First-principles data

anatase (titanium dioxide), Cu dopant on a Ti site, charge -2, spin 1/2, about C2v symmetry, nucleus: Ti with 6 O at 1.83 to 2.02 Å, 2.99 Å from the atom with the most spin, mean of 4 alike
functional: PBEsol on HSE06 geometries
remark: not checked against measurements
quadrupole coupling eQVzz/h of ⁴⁷Ti: -13.5 MHz